Computed values

| compound | symmetry | case | functional | remark | result |
|---|---|---|---|---|---|
| amorphous InGaZnO4 of low density (5.24 g/cm³) | - | O atom (bonded to 1 In and 2 Ga; 3.86 Å from the defect) at an O vacancy with one H 2.8 Å away (charge -1; as H on metal; the missing O was bonded to 2 Ga and 2 Zn; the metals nearest to the vacant site are Ga at 1.5 Å, Ga at 1.6 Å, Zn at 2.5 Å, Zn at 2.8 Å and Ga at 3.6 Å) | r2SCAN | such values missed their lab check; a learned potential made the glass; metals trap two of the electrons, and in HSE06 such forms are almost never as stable as charge +1 | nuclear quadrupole coupling constant C_Q of ¹⁷O 4.89 MHz; ηQ 0.29 |
| SiHCl3* → SiCl3* + H* on Ru/Si-terminated RuSi(110) (CsCl-type) with 12.3 O per nm² already adsorbed | - | 0.97 nm² surface supercell | rev-vdW-DF2 | this method missed its lab check on clean surfaces' barriers; the surface itself rearranges; the layer rearranges into a lower form than its reference; the layer has a lower arrangement that the search missed; the barrier may be too high, as the path starts above the reactants' lowest state; counts from the reactant's rearranged layer; the top may be too high, as its layer is in a higher form than the reactant's; the search may have missed a lower arrangement of the layer; may include a further rebuilding of the surface | reaction barrier measured from the adsorbed reactant 1.68 eV |
| wurtzite GaN | - | Li–S complex (LiGa–SN), most stable geometry for each charge state | r2SCAN | its two charges lie on unlike sites or axes; not checked against measurements | (-1/0) defect level above the top of the valence band 0.41 eV; pressure coefficient of the (0/-1) transition level relative to the valence band maximum -3 meV/GPa; pressure derivative of the (0/-1) level depth below the conduction-band minimum 38 meV/GPa |
| amorphous Ga-Zn mixed oxide with a molar Ga-to-Zn ratio of 1:1 | - | O atom (bonded to 4 Zn; 2.83 Å from the defect) at an O vacancy (charge +2; the missing O was bonded to 2 Ga and 2 Zn; nearest metals Ga at 1.9 Å, Zn at 2.2 Å, Zn at 2.3 Å, Ga at 3.3 Å and Zn at 3.6 Å) | HSE06 on r²SCAN geometries | such values missed their lab check; a learned potential made the glass; includes a lasting rearrangement of the glass | nuclear quadrupole coupling constant C_Q of ¹⁷O 3.82 MHz |
| 4H-SiC | P63mc | As on Si's site next to S on C's site, in its lowest form at each charge | HSE06 | not checked against measurements | relaxation volume in charge state +1 with the Fermi level at the valence band maximum 14.4 Å³; relaxation volume for q = +1, EF at the CBM 14.8 Å³; ∂E^f/∂ε_biax, (001) plane, tensile ε > 0, q = +1, EF = VBM -365 meV/%; dE_f/dε (uniaxial stress ∥ [100], tensile ε > 0, q = +1, EF = E_VBM) -144 meV/% |
| α-cristobalite SiO2(101) with 4.9 single silanols per nm² | - | band of the rock of CH3 bonded to C (mixed with the C-O stretch of O bonded to C and Hf; the 2nd highest in wavenumber of 5 such; 2 modes per cell) at the reacting site after the step O-H* + Hf(OiPr)4 → O-Hf(OiPr)3* + iPrOH, 1.6 nm² cell | rev-vdW-DF2 | not checked against measurements; the product may have lower forms | infrared intensity per cell for polarization perpendicular to the surface 5.7 km/mol |
| O vacancy with 2 H atoms added near the interface between HfSiO4 and Si(001) | - | depth 0.4 Å into a-HfSiO4 above interface 1, the upper Si(001) face | TASK | one site in one model; one charge is only metastable; the passivant doesn't stay bonded at the defect; the same calculation in HSE06 missed its lab check | ε(+1/0) − E_VBM, Si -0.32 eV |
| uncoated wurtzite-phase ZnO (10-10) | - | ordered monolayer of the sulfonic acid C6H6O3S (R-SO3H → RSO3* + H*, R = phenyl, H* on a surface anion), molecules packed at 2.98 per nm², 1 to a cell | BEEF-vdW on rev-vdW-DF2 geometries | not checked against measurements | grafting energy per molecule from the vapour onto the ungrafted surface (favourable when negative) -2.68 eV |
| gas-phase DEA pathway from MoO2Cl2(OH2) to Cl plus a MoO2Cl(OH2)⁻ ion consisting of weakly bound subunits | - | - | CCSD(T)//ωB97X-D3(BJ) | not checked against measurements; some of this molecule's thresholds have a large triples correction; a ground state's spin is unsure | reaction threshold energy from thermochemistry at 0 K 1.70 eV |
| unsupported 8-cation-layer HfO2 (112) slab cleaved from the tetragonal P42/nmc phase | - | 1 O replaced with 1 NH per face per 36 Å² surface unit cell, indices based on a 3.6 × 3.6 × 5.2 Å unit cell | r²SCAN+rVV10 | not checked against measurements; it may have no barrier to the lower form; only metastable | average M–OH bond length for surface OH coordinated to 2 cations 2.31 angstrom; average Bader charge per surface OH group with 2 cation neighbors -0.73 e |
| niobium silicide NbSi2 | P6_222, No. 180 | C40 crystal, shear plane (0001), shear direction [01-10], cell otherwise free to relax | r2SCAN | - | shear force per unit deformed area at 1.4% shear strain 2.04 GPa; shear force per unit deformed area at 3.5% shear strain 5.07 GPa; shear force per unit deformed area at 7% shear strain 9.97 GPa; shear force per unit deformed area at 10.5% shear strain 14.6 GPa; shear force per unit deformed area at 14% shear strain 18.6 GPa; shear force per unit deformed area at 17.5% shear strain 21.6 GPa |
| reaction Ti(CH3)2(Cp)* → Ti(CH3)(Cp)* + CH3* on Si/Ti-terminated C54-TiSi2(131) (axes a < b < c) | - | - | rev-vdW-DF2 | this method missed its lab check | reaction barrier measured from the adsorbed reactant 0.05 eV |
| amorphous InGaZnO_x (In/Ga/Zn molar ratio 2/3/1) | - | Ga atom (neighbours O at 1.83, 1.86, 1.87 and 1.93 Å; nearest metal In at 2.90 Å), melt-quench model no. 3, without defects | r²SCAN ΔSCF | not checked against measurements; a learned potential made the glass | Ga 2p XPS binding energy shift vs. the mean over Ga atoms in the defect-free film -0.18 eV |
| Ti_W in freestanding 1L WSe2 (2H phase, biaxial strain ε = −2%) | - | - | dielectric-dependent range-separated hybrid r²SCAN | - | lowest-energy charge state for a mid-gap Fermi level -1 e; most positive thermodynamically stable charge 1 e; lowest stable charge state -2 e |
| substitutional Sb on an Si site at the coincidence interface between tetragonal MoSi2(110) and Ti(0001) | - | A = 0.71 nm² per solute, coincidence lattice of 4:9 surface meshes, azimuthal rotation 0.1°, Ti strained by 2.8% and 2.5% | PBEsol | the same calculation in r2SCAN missed its lab check; an idealized interface, with no sites tried inside the Ti; a lower structure may exist; a lower, rearranged form isn't counted; the conductor would break within itself first | ΔW_sep per solute atom (Rice-Wang), solute on the Ti fracture surface, negative for embrittlement -1.43 eV |
| the reaction Hf(NH2)Cl* + H* → Hf(NH2)* + HCl* on Hf/N-terminated HfN(100) | - | - | harmonic transition-state theory on r²SCAN+rVV10//rev-vdW-DF2 | the same calculation in rev-vdW-DF2 missed its lab check on barriers; the saddle is only one stage's, and another may be higher; freeing the products takes more than this barrier; DFT didn't follow the whole path; a reactant or product has no intact minimum | log10 of the forward rate coefficient in s⁻¹ per surface site at 200 °C, for unit coverages of the reactants -29.7; log10 of the forward rate coefficient in s⁻¹ per surface site at 300 °C, for unit coverages of the reactants -22.1; log10 of the forward rate coefficient in s⁻¹ per surface site at 400 °C, for unit coverages of the reactants -16.7 |
| hydroxylated monoclinic ZrO2(-111), with 4.5 bridging OH per nm² | - | surface Zr atom (bonded to 6 O, and to Cl of the adsorbate; 1.5 Å below the adsorbate-free surface's top heavy atom; one of 2 alike) beside intact adsorbed MoOCl4, coverage 0.75 per nm² | PBEsol ΔSCF on r²SCAN+rVV10 geometries | its lab check passed, but had no case like this; a bond of the surface opens; less sure for a transition metal in a compound | Zr 3d5/2 BE shift from the substrate signal 0.07 eV |
| zinc-blende CdTe | - | In–vacancy complex (InCd–VTe), charge +1, atom: In with 3 Te at 3.11 Å, part of the defect | PBEsol ΔSCF on r²SCAN geometries | such values missed their lab check, which had only other elements | In 3d binding energy minus that of indium substituting for cadmium in charge state +1 -0.65 eV |
| β-Si3N4(0001) facet functionalized with F at 6.0/nm² and NH at 6.0/nm² | - | ligand transfer F* + SiCl2(CH3)2 → Cl* + SiFCl(CH3)2, which hands Cl to a top Si atom (originally bonded to 3 N and 1 F), surface unit cell of 1.50 nm² | HSE06-D3(BJ)//r²SCAN+rVV10 | r2SCAN+rVV10 missed its lab check on barriers | activation energy from the adsorbed state 2.22 eV; ETS − E_separated reactants 1.73 eV; backward barrier from the adsorbed product state 2.17 eV; effective barrier including desorption, defined as the largest rise from any state to a later state 2.22 eV |
| SiCl4* on CO-precovered Ni-terminated δ-Ni2Si(100) (cell axes ordered b < a < c, 5.7 CO per nm²) | - | 1.05 nm² surface supercell | rev-vdW-DF2 | - | maximum Cl–Si bond distance in the adsorbate 2.05 angstrom |
| near-interface hydrogen interstitial in a-HfO2/ML-MoS2 | - | at a depth of 0.3 Å inside the single-layer MoS2 measured from interface 1, with 1 O bond(s) in the +1 charge state and 1 Hf bond(s) in the -1 charge state | HSE06+D3(BJ) | one site in one model; one charge is only metastable; this method missed its lab check; includes rebonding | ΔQ (+1/0) 5.3 amu^½ Å |
| gas-phase dissociative ionization e⁻ + Al(OH)(Me-amd)2 → Al(OH)(Me-amd)⁺ + Me-amd + 2 e⁻ | - | Me-amd: N,N'-dimethylacetamidinato | PBE0-D3(BJ)//ωB97X-D3(BJ) | not checked against measurements | reaction threshold energy from thermochemistry at 0 K 9.80 eV |
| ordinary near-interface O atom in the GeO2/Ge(001) system | - | 0.6 Å into the amorphous GeO2 from interface 1, total charge +1, reaction: H in a bond of the channel → H on the interface's O | HISS + transition-state theory with a kT/h prefactor | one path at one site in one model; an end point may not be fully relaxed; more than one step, with one saddle converged; not checked against measurements | log10 kr (s⁻¹, ZPE-corrected, T = 125 °C) -14.2; log10 kr (s⁻¹, ZPE-corrected, T = 400 °C) -2.9 |
| w-ZnO with 4.17% Zr and 4.17% compensating vacancies on the cation sublattice | - | stress-free, Zn44Zr2O48 SQS supercell, one configuration | r²SCAN+rVV10 | not checked against measurements | kt^2 9.1 % |